{"compound": "GaBaF6", "space_group": "R-3m", "method": "r2SCAN", "electron occupation of the 5p subshell per barium atom": 5.9, "centre of gravity of the occupied Ba 5p states with respect to the Fermi energy [eV]": -8.07, "electron occupation of the 4s subshell per gallium atom": 0.4, "centre of gravity of the occupied Ga 4s states with respect to the Fermi energy [eV]": -4.61, "electron occupation of the 4p subshell per gallium atom": 0.5, "centre of gravity of the occupied Ga 4p states with respect to the Fermi energy [eV]": -2.79}
{"compound": "ULa2Na3Te6", "space_group": "C2/m", "method": "r²SCAN+rVV10", "electron occupation of the 5s subshell per tellurium atom": 1.7, "band center ε_5s − E_VBM of occupied Te states [eV]": -10.97, "electron occupation of the 5p subshell per tellurium atom": 4.7, "band center ε_5p − E_VBM of occupied Te states [eV]": -2.57}
{"compound": "SmH2I", "space_group": "R-3m", "method": "r²SCAN+rVV10", "electron occupation of the 5d subshell per samarium atom": 2.0, "band center ε_5d − E_VBM of occupied Sm states [eV]": -3.16, "electron occupation of the 1s subshell per hydrogen atom": 1.2, "band center ε_1s − E_VBM of occupied H states [eV]": -3.45, "electron occupation of the 5p subshell per iodine atom": 5.2, "band center ε_5p − E_VBM of occupied I states [eV]": -2.59}
{"compound": "VZnP2O7", "space_group": "P-1", "method": "r²SCAN+U", "electron occupation of the 2p subshell per oxygen atom": 4.9, "band center ε_2p − E_VBM of occupied O states [eV]": -5.88}
{"compound": "C4H5N3", "space_group": "C2/c", "method": "r²SCAN+rVV10", "electron occupation of the 2p subshell per carbon atom": 2.5, "band center ε_2p − E_VBM of occupied C states [eV]": -5.67, "electron occupation of the 1s subshell per hydrogen atom": 0.6, "band center ε_1s − E_VBM of occupied H states [eV]": -6.80, "electron occupation of the 2p subshell per nitrogen atom": 3.7, "band center ε_2p − E_VBM of occupied N states [eV]": -4.67}
{"compound": "InMgCuF6", "space_group": "P4_2nm", "method": "r2SCAN", "electron occupation of the 3d subshell per copper atom": 9.8, "centre of gravity of the occupied Cu 3d states with respect to the Fermi energy [eV]": -0.47, "electron occupation of the 5s subshell per indium atom": 0.4, "centre of gravity of the occupied In 5s states with respect to the Fermi energy [eV]": -9.45, "electron occupation of the 5p subshell per indium atom": 0.5, "centre of gravity of the occupied In 5p states with respect to the Fermi energy [eV]": -7.91}
{"compound": "TaAgTe4", "space_group": "P-1", "method": "r²SCAN+rVV10", "electron occupation of the 4d subshell per silver atom": 9.8, "centre of gravity of the occupied Ag 4d states with respect to the Fermi energy [eV]": -4.50, "electron occupation of the 5d subshell per tantalum atom": 4.1, "centre of gravity of the occupied Ta 5d states with respect to the Fermi energy [eV]": -2.88, "electron occupation of the 5s subshell per tellurium atom": 1.9, "centre of gravity of the occupied Te 5s states with respect to the Fermi energy [eV]": -11.51}
{"compound": "Sr10Mg2Fe3Mo5O30", "space_group": "P-1", "method": "r²SCAN+U", "electron occupation of the 3d subshell per iron atom": 5.7, "band center ε_3d − E_VBM of occupied Fe states [eV]": -6.91, "electron occupation of the 4d subshell per molybdenum atom": 3.4, "band center ε_4d − E_VBM of occupied Mo states [eV]": -5.69, "electron occupation of the 2p subshell per oxygen atom": 5.1, "band center ε_2p − E_VBM of occupied O states [eV]": -3.92}